With SevenNet-0 (machine-learned potential), we obtain for Pt2STeSe2 (P3m1) (remark: doubtful: it includes the strain energy of another functional's geometry) a ΔE_mix vs. P3m1 Pt2SSe3 and P3m1 Pt2STe3 of -5.329 meV atom⁻¹.